Calculated properties

crystal	system	method	remark	result
α-PbO2-type TiO2 with 4 P for Ti and 1 Ti vacancy in 12 formula units	lowest arrangement found, stress-free, space group P1	r2SCAN+rVV10	not checked against measurements; the α-PbO2-type cell is probably only metastable; the α-PbO2-type cell is partly reconstructed; the α-PbO2-type cell's phonons weren't tested	average length of the bonds to phosphorus 1.531 angstrom; ECN of P 4; average length of the bonds to titanium 1.886 angstrom; ECN of Ti 4.6
β-Si3N4(0001) with 6.0 NH2 and 6.0 NH per nm²	etch step (*N)2(*NH)SiF + HF(g) → (*N)2SiF2···*NH2 (HF adding across the Si-N back bond (to *NH); biaxially strained by +2%), 1.56 nm² cell	HSE06-D3(BJ)//r2SCAN+rVV10 with a CCSD(T) cluster correction	r2SCAN+rVV10 missed its lab check on barriers; a higher saddle may lie on the way	ΔE‡ relative to the adsorbed reactants 1.50 eV
hydroxylated monoclinic-phase HfO2(-111) at 2.3 terminal plus 2.3 bridging OH per nm²	reaction O-H* + ZnCl2 → O-ZnCl* + HCl (first ligand exchange), 1.31 nm² supercell	r2SCAN+rVV10	-	computed electronic gap of the thin slab model with its surface states prior to the reaction step 4.84 eV; computed thin-slab band gap with surface states for the activated complex 4.25 eV; computed E_gap (thin slab, incl. surface states, after reaction, any gas product removed) 4.26 eV
reaction SiBr2I2* → SiBr2I* + I* on Si-terminated ZrSi2(021) (axes c < a < b)	-	r2SCAN+rVV10//rev-vdW-DF2	the same calculation in rev-vdW-DF2 missed its lab check	activation energy from the adsorbed reactant 0.04 eV; saddle-point energy with respect to the gaseous reactant -0.70 eV
a-InGaZnO (In:Ga:Zn = 3:2:1)	O atom (bonded to 2 In and 1 Ga; 2.84 Å from the defect) at an O vacancy holding two H (charge 0; as two H on metals; the missing O was bonded to 2 In and 1 Ga; nearest metals Ga at 2.0 Å, In at 2.0 Å, In at 2.2 Å, Ga at 3.2 Å and Ga at 3.4 Å)	DFT-r2SCAN	not checked against measurements; a learned potential made the glass; with the core hole its sign may differ	O 1s binding energy shift in the initial-state approximation, relative to the O mean in the pristine film -0.48 eV; initial-state O 1s core-level binding energy shift relative to the same atom in the defect-free structure -0.33 eV
aqueous conversion of [Ti(C6H6O7)(OH)(H2O)2]⁺ (octahedral, singlet, ligand bound by 1 alcohol O and 2 carboxyl O, protonated at carboxyl O ×2) to [Ti(C6H7O7)(OH)2(H2O)2]⁺ (octahedral, singlet, ligand bound by 1 alcohol OH and 1 carboxyl O, protonated at carboxyl O ×2 and coordinated alcohol O)	balanced by liquid water; ligand, in any protonation state: citrate	ωB97M-V/SMD//B3LYP-D4 with 12 explicit outer waters and a learned potential's vibrations	not checked against measurements; unsure by about 10 kJ/mol	standard Gibbs free energy change at 25 °C 34.0 kJ mol⁻¹
product complex of the gas-phase ligand exchange Ir(acac)(cod) + Al(CH3)2Cl → Ir(cod)Cl + Al(acac)(CH3)2	singlet; acac: acetylacetonate, cod: 1,5-cyclooctadiene	r2SCAN-D4//ωB97X-D3(BJ)	not checked against measurements	relative enthalpy ΔH at 298 K (isolated reactants taken as zero) -163.5 kJ mol⁻¹
B1 N1	B PKA, h-BN structure, bonded to 3 N, 192-atom cell, 0 K, r2SCAN+rVV10 lattice parameters, PKA direction [0.82 0.18 -1 0.92] in four-index notation, 69° off-bond, 0.7 Å impact parameter on the B atom 4.3 Å ahead, individual trajectory, recoil energy 35.7 eV	r2SCAN molecular dynamics	-	potential energy relative to the perfect crystal at 256.26 fs 18.99 eV